Simulation summary

Task: estimate the r²SCAN+rVV10 result for a Se vacancy decorated with Cl near the amorphous HfO₂/monolayer WSe₂ interface (1.6 Å inside the WSe₂ monolayer, measured from interface 1) (remark: one site in one model; not checked against measurements).
Answer: energy of the passivation reaction with Cl₂ molecules as the atom reservoir, Fermi level at the mid-gap of monolayer WSe₂, exothermic < 0 -2.34 eV and passivation reaction energy (negative if exothermic) from HCl, releasing 1/2 H2 (Fermi level at mid-gap of monolayer WSe2) -1.38 eV